DFT results

HSEsol gives CuGaOS(110) (P2_1/c, monoclinic) (8.9-Å-thick slab) a calculated band-gap energy of 2.32 eV.
DFT-LDA gives CaCO3 (P-1) a calculated band-gap energy of 4.69 eV.
DFT-LDA gives Au2Cu5Pd4(001) (C2/m, monoclinic) (11.6-Å-thick slab) a calculated band-gap energy of 0.00 eV.
DFT (PBEsol) gives a slab model of the (001) surface of CoGa2Ti (about 9 Å thick, orientation given in the ordered crystal's axes, with silicon in place of the outermost gallium) a calculated band-gap energy of 0.00 eV.